MoO2(acac)2 adsorbed on Mo(321), acac: acetylacetonate by rev-vdW-DF2 (remark: some starts fell apart, so it may be short-lived) => d_max(C-O) within the adsorbate 1.41 Å